Calculated properties

low-density a-InGaZnO₄ model with ρ = 5.53 g·cm⁻³, 14 non-hydroxyl O atoms (those within 4 Å of the defect) at an O vacancy holding two H (charge +2; as one H on metal and a hydroxyl; the missing O was bonded to 4 In; nearest metals In at 2.3 Å, In at 2.3 Å, In at 2.3 Å, In at 2.6 Å and Ga at 3.6 Å); r2SCAN meta-GGA (remark: not checked against measurements; a learned potential made the glass; without the cell's charged background, about 0.2 eV higher per unit of positive charge); mean initial-state ΔEB(O 1s) relative to the same atoms with no defect 0.29 eV
amorphous InGaZnO₄ capped with amorphous Al₂O₃, model's 2 O atoms bonded to three Al and one Ga in the amorphous Al2O3 in a stack; PBEsol on HSE06 geometries (remark: atoms' shifts narrowly missed their lab check; one small model of the interface; the band offset between the layers probably has the wrong sign); avg. initial-state O 1s CLS vs. mean BE in the a-InGaZnO₄ interior 0.29 eV; lowest initial-state shift ΔEB of the O 1s level relative to its mean in the interior of the amorphous InGaZnO₄ 0.05 eV; max initial-state ΔEB(O 1s) relative to the average EB inside the amorphous InGaZnO₄ 0.53 eV
amorphous indium gallium zinc oxide with an atomic ratio of In:Ga:Zn = 1:3:2, 13 non-hydroxyl O atoms (those within 4 Å of the defect) at interstitial H (charge +1; as a hydroxyl; nearest metals Zn at 2.2 Å, Zn at 2.4 Å, Ga at 2.4 Å, Zn at 2.5 Å and Zn at 2.5 Å); r2SCAN meta-GGA (remark: not checked against measurements; a learned potential made the glass; without the cell's charged background, about 0.2 eV higher per unit of positive charge); mean initial-state ΔEB(O 1s) relative to the same atoms with no defect 0.12 eV
amorphous In-Ga oxide (In:Ga = 1:5), 14 O atoms (those within 4 Å of the defect) at an O vacancy holding one H (charge -1; as H on metal; the missing O was bonded to 3 Ga; nearest metals Ga at 1.9 Å, Ga at 2.0 Å, Ga at 2.6 Å, Ga at 3.2 Å and Ga at 3.4 Å); r2SCAN meta-GGA (remark: not checked against measurements; a learned potential made the glass; metals trap two of the electrons, and in HSE06 such forms are almost never as stable as charge +1; without the cell's charged background, about 0.2 eV higher per unit of positive charge); mean initial-state ΔEB(O 1s) relative to the same atoms with no defect -0.21 eV
amorphous indium gallium zinc oxide with an atomic ratio of In:Ga:Zn = 1:1:2, 12 O atoms (those within 4 Å of the defect) at an O vacancy (charge 0; the missing O was bonded to 1 In, 1 Ga and 2 Zn; nearest metals Zn at 1.6 Å, Zn at 1.7 Å, In at 2.1 Å, Ga at 2.9 Å and Ga at 3.7 Å); r2SCAN meta-GGA (remark: not checked against measurements; a learned potential made the glass; includes a lasting rearrangement of the glass); mean initial-state ΔEB(O 1s) relative to the same atoms with no defect 0.09 eV
amorphous In-Ga-Zn oxide (In:Ga:Zn = 2:1:2), 11 non-hydroxyl O atoms (those within 4 Å of the defect) at interstitial H (charge +1; as a hydroxyl; nearest metals In at 2.5 Å, Zn at 2.7 Å, In at 2.8 Å, Ga at 2.9 Å and In at 3.1 Å); r2SCAN meta-GGA (remark: not checked against measurements; a learned potential made the glass; without the cell's charged background, about 0.2 eV higher per unit of positive charge); mean initial-state ΔEB(O 1s) relative to the same atoms with no defect 0.10 eV
a-Ga-Zn-O (cation ratio Ga:Zn = 1:5), 16 non-hydroxyl O atoms (those within 4 Å of the defect) at an O vacancy holding two H (charge +2; as one H on metal and a hydroxyl; the missing O was bonded to 2 Ga and 1 Zn; nearest metals Ga at 1.4 Å, Zn at 1.9 Å, Ga at 2.3 Å, Zn at 3.6 Å and Zn at 3.6 Å); r2SCAN meta-GGA (remark: not checked against measurements; a learned potential made the glass; includes a lasting rearrangement of the glass; without the cell's charged background, about 0.2 eV higher per unit of positive charge); mean initial-state ΔEB(O 1s) relative to the same atoms with no defect -0.02 eV
amorphous indium gallium zinc oxide with an atomic ratio of In:Ga:Zn = 3:1:1, 12 O atoms (those within 4 Å of the defect) at an O vacancy (charge 0; the missing O was bonded to 1 In and 2 Ga; nearest metals Ga at 1.6 Å, In at 1.7 Å, Ga at 2.4 Å, Zn at 2.6 Å and In at 3.4 Å); r2SCAN meta-GGA (remark: not checked against measurements; a learned potential made the glass); mean initial-state ΔEB(O 1s) relative to the same atoms with no defect 0.00 eV
amorphous In-Ga oxide (In:Ga = 3:1), 18 non-hydroxyl O atoms (those within 4 Å of the defect) at an O vacancy holding two H (charge +2; as one H on metal and a hydroxyl; the missing O was bonded to 2 In and 2 Ga; nearest metals Ga at 2.0 Å, In at 2.2 Å, Ga at 2.2 Å, In at 2.7 Å and Ga at 3.4 Å); r2SCAN meta-GGA (remark: not checked against measurements; a learned potential made the glass; without the cell's charged background, about 0.2 eV higher per unit of positive charge); mean initial-state ΔEB(O 1s) relative to the same atoms with no defect 0.19 eV
amorphous indium gallium zinc oxide with an atomic ratio of In:Ga:Zn = 1:3:6, 10 O atoms (those within 4 Å of the defect) at an O vacancy holding one H (charge -1; as H on metal; the missing O was bonded to 2 Ga and 2 Zn; nearest metals Ga at 1.8 Å, Ga at 2.2 Å, Zn at 2.4 Å, Zn at 2.6 Å and Zn at 2.9 Å); r2SCAN meta-GGA (remark: not checked against measurements; a learned potential made the glass; metals trap two of the electrons, and in HSE06 such forms are almost never as stable as charge +1; without the cell's charged background, about 0.2 eV higher per unit of positive charge); mean initial-state ΔEB(O 1s) relative to the same atoms with no defect -0.06 eV
amorphous In-Zn oxide (In:Zn = 1:3), 20 non-hydroxyl O atoms (those within 4 Å of the defect) at an O vacancy holding two H (charge +2; as one H on metal and a hydroxyl; the missing O was bonded to 1 In and 3 Zn; nearest metals Zn at 1.9 Å, Zn at 1.9 Å, In at 2.4 Å, Zn at 2.5 Å and Zn at 3.0 Å); r2SCAN meta-GGA (remark: not checked against measurements; a learned potential made the glass; without the cell's charged background, about 0.2 eV higher per unit of positive charge); mean initial-state ΔEB(O 1s) relative to the same atoms with no defect 0.17 eV
amorphous indium gallium zinc oxide with an atomic ratio of In:Ga:Zn = 4:1:1, 12 non-hydroxyl O atoms (those within 4 Å of the defect) at interstitial H (charge -1; as a hydroxyl; nearest metals In at 2.6 Å, In at 2.6 Å, Zn at 2.7 Å, In at 2.8 Å and In at 2.8 Å); r2SCAN meta-GGA (remark: not checked against measurements; a learned potential made the glass; metals trap two of the electrons, and in HSE06 such forms are almost never as stable as charge +1; without the cell's charged background, about 0.2 eV higher per unit of positive charge); mean initial-state ΔEB(O 1s) relative to the same atoms with no defect -0.01 eV
amorphous In₂O₃, 13 O atoms (those within 4 Å of the defect) at interstitial H (charge -1; as H on metal; nearest metals In at 1.9 Å, In at 1.9 Å, In at 2.7 Å, In at 2.7 Å and In at 3.4 Å); r2SCAN meta-GGA (remark: not checked against measurements; a learned potential made the glass; usually not the lowest form at this charge; includes a lasting rearrangement of the glass; without the cell's charged background, about 0.2 eV higher per unit of positive charge); mean initial-state ΔEB(O 1s) relative to the same atoms with no defect 0.02 eV
amorphous indium gallium zinc oxide with an atomic ratio of In:Ga:Zn = 3:1:2, 10 non-hydroxyl O atoms (those within 4 Å of the defect) at interstitial H (charge +1; as a hydroxyl; nearest metals Zn at 2.5 Å, Ga at 2.5 Å, In at 2.6 Å, In at 2.8 Å and In at 2.9 Å); r2SCAN meta-GGA (remark: not checked against measurements; a learned potential made the glass; without the cell's charged background, about 0.2 eV higher per unit of positive charge); mean initial-state ΔEB(O 1s) relative to the same atoms with no defect 0.14 eV
amorphous indium gallium zinc oxide with an atomic ratio of In:Ga:Zn = 2:1:1, 12 O atoms (those within 4 Å of the defect) at interstitial H (charge -1; as H on metal; nearest metals Zn at 1.6 Å, In at 1.8 Å, In at 3.2 Å, In at 3.4 Å and Ga at 3.5 Å); r2SCAN meta-GGA (remark: not checked against measurements; a learned potential made the glass; usually not the lowest form at this charge; includes a lasting rearrangement of the glass; without the cell's charged background, about 0.2 eV higher per unit of positive charge); mean initial-state ΔEB(O 1s) relative to the same atoms with no defect -0.04 eV
amorphous indium gallium zinc oxide with an atomic ratio of In:Ga:Zn = 1:1:4, 13 O atoms (those within 4 Å of the defect) at an O vacancy (charge +2; the missing O was bonded to 1 In, 1 Ga and 1 Zn; nearest metals Ga at 1.9 Å, In at 2.1 Å, Zn at 2.3 Å, Zn at 3.2 Å and Zn at 3.3 Å); r2SCAN meta-GGA (remark: not checked against measurements; a learned potential made the glass; includes a lasting rearrangement of the glass; without the cell's charged background, about 0.2 eV higher per unit of positive charge); mean initial-state ΔEB(O 1s) relative to the same atoms with no defect 0.19 eV